First-principles data

Calculations on CdAl4P4Te (R3m) with r2SCAN meta-GGA yield a calculated minimum direct band gap of 1.349 eV.

With r2SCAN meta-GGA, we obtain for 2H delafossite YCuO2 a calculated minimum direct band gap of 3.058 eV.